Computed values

Crystal & Symmetry & Case & Functional & Remark & Result \\
\hline
rhombohedral AsHMgZn & R-3m & - & r2SCAN & - & density 4.472 g/cm^3; mean NN distance 2.094 Å; a 4.044 Å; unit-cell edge length c 26.05 Å; ⟨d⟩ from the Mg site to its 6 NNs 2.597 Å \\
cubic Ba2CrO6U & Fm-3m & - & r2SCAN & - & Debye temperature from elastic constants 441.7 K \\
tetragonal Ru2TaTi & P4/mmm & - & TM & - & calculated energy gap 0.00 eV \\
Sr2Pd4Si3 & I-4m2 & - & PET-OMat-S (machine-learned potential) & - & lowest optical phonon frequency at Γ (imaginary shown as negative) 58.67 1/cm \\
trigonal Se4TaTe2Zr2 & P3m1 & - & rev-vdW-DF2 & - & volume 26.5 Å3/atom \\
cubic C12Zr & Fm-3m & - & PBEsol & - & formation enthalpy 2.09 eV per atom \\
Ti3Zn & I4/mmm & - & r2SCAN & - & N(E) within ~0.2 eV of EF 0.962 states/eV per atom; ⟨vF⟩ 2.177 10⁵ m/s \\
SSeTa & - & sheet & r2SCAN+rVV10 & - & N(E) within ~0.2 eV of EF 0.786 states/eV per atom \\
RuCu5Al4 & P3m1 & - & HSE06 & - & calculated energy gap 0.00 eV \\
Cu5Pb & C2/m & - & PBEsol & - & formation enthalpy 0.17 eV per atom \\
Li3AgLu4Te8 & P-3m1 & - & PET-OMat-S (machine-learned potential) & - & volume 27.9 Å3/atom \\
L12 Co3Ti & Pm-3m & +3% biaxial strain in the (110) plane, other dimensions held & LDA & doubtful & strain energy per atom 33.87 meV/atom; average in-plane stress (σxx + σyy)/2 (tensile > 0) 15.81 GPa \\